Simulation summary

r2SCAN run on ordered Ag2ZnSiSe1.5S2.5 (P1, #1), +3% uniaxial strain along [100] finished: wavenumber of the lowest-lying optical phonon at the Brillouin zone centre (negative if imaginary) = 33.16 cm^-1, average electronic part of the relative permittivity = 6.194, zero-frequency electronic refractive index (directional average) = 2.489
r2SCAN+D3(BJ) run on La6Cu2SiGeSe14 (P3) finished: hole effective mass m_h* harmonically averaged over directions = 0.896 m_0, ΔH_mix relative to La3CuSiSe7 (P63) and La3CuGeSe7 (P63) = 0.146 meV/atom
PBEsol run on Ca2LaNbO6 (R3), at 4 GPa (remark: without LO-TO splitting) finished: top zone-centre optical mode = 730 cm^-1
PBEsol run on Al3P2As (I-4m2, #119), at 1 GPa finished: calculated band gap = 1.33 eV
PBEsol run on TiIrAl4 (Cmmm) finished: average volume per atom = 18.2 Å3/atom
r2SCAN run on Cs6OPo2 (P-3m1, #164) finished: unit-cell edge length a = 8.323 Å, c = 6.741 Å, ρ = 5.056 g cm⁻³, mean nearest-neighbor separation = 3.128 Å
r2SCAN run on ZrRuCuZn (Pmmm, #47) finished: electron-phonon resistivity at 300 K = 30.8 μΩ·cm
LDA run on wurtzite aluminum antimonide, -0.75% biaxial strain in the (0001) plane finished: calculated band gap = 1.00 eV; vs lab value: unstrained AlSb (F-43m): band gap = 1.62 eV (300 K)
PET-OMat-S (machine-learned potential) run on VRuPt2 (P4/mmm) finished: elastic stiffness coefficient c44 = 175.6 GPa, Voigt-Reuss-Hill Poisson ratio ν_VRH = 0.255, polycrystalline P-wave velocity = 5.368 km/s, transverse wave speed c_T in a polycrystalline solid = 3.080 km/s, Debye temperature (elastic) = 418.4 K
GFN1-xTB (tight binding) run on Ga2Al2P3Sb (P3m1) finished: arithmetic mean of the Voigt and Reuss shear moduli = 27.29 GPa, modulus of elasticity (Hill average) = 72.12 GPa, elastic stiffness coefficient c11 = 113.5 GPa, elastic stiffness coefficient c12 = 50.51 GPa, elastic stiffness coefficient c13 = 35.50 GPa, elastic stiffness coefficient c33 = 136.4 GPa
r2SCAN run on ordered Hf0.5Ti0.5SiO4 (C222, #21), -2.25% uniaxial strain along [010] finished: unit-cell edge length a = 5.203 Å, b lattice parameter = 9.324 Å, c = 5.210 Å, ρ = 5.394 g cm⁻³, mean nearest-neighbor separation = 1.805 Å, shortest center-to-vertex distance in the Hf coordination polyhedron = 1.996 Å
PBEsol run on LaLu3Se4F4 (Imm2) finished: formation energy = -2.78 eV per atom